HSE06 hybrid DFT predicts that the (100) PtGeS surface (#29) (5.9-Å-thick slab) has an ionization energy of 6.14 eV.
HSE12 predicts that PtNi2Si3 (#160) has a calculated band gap of 0.00 eV.
PET-OMat-S (machine-learned potential) gives a neutral nitrogen vacancy (VN) in K2TiWN4 (#82) (pure-element reservoirs, 40-atom supercell) a formation energy of 2.35 eV.
r2SCAN meta-GGA predicts that Ca2Ag4Sn3Ge (Amm2) has a mean distance from Sn to its 5 nearest neighbours of 2.765 Å.
HSE06+D3(BJ) gives Hg substituting for Al in AlSCl (P21/m) (1 in 8) a calculated widest gap near the Fermi level of 3.054 eV, a calculated gap between filled and empty levels of 0.941 eV, a net spin moment of the cell of 1 μB and a largest spin moment on one atom of 0.538 μB.
PET-MAD-S 1.6 (machine-learned potential) predicts that a neutral B interstitial in Mg2Au9Zn (P4/mmm) (24-atom cell, from the pure elements) has a formation energy of 1.62 eV.
r2SCAN+SOC predicts that a neutral Ag interstitial in Mg2Au9Ag (P4/mmm) (48-atom cell, from the pure elements) (remark: doubtful: it includes the strain energy of another functional's geometry) has a formation energy of 3.15 eV.
HSE06 hybrid DFT predicts that a neutral cobalt vacancy (VCo) (site 1 of 3) in Co5Ge (#65) (36-atom simulation cell, Co-rich chemical potentials) (remark: doubtful: it includes the strain energy of another functional's geometry) has a formation energy of 1.19 eV.